According to WC, MnCoPtNi (#74) has a DOS within ~0.2 eV of E$_F$ of 1.271 states/eV per atom, a spin polarization around the Fermi energy of 13.05 % and a largest single-site spin moment (m$_{max}$) of 2.910 Bohr magnetons.
At the WC level, Al$_2$Rh (#123) shows a formation energy per atom of -0.7 eV atom⁻¹.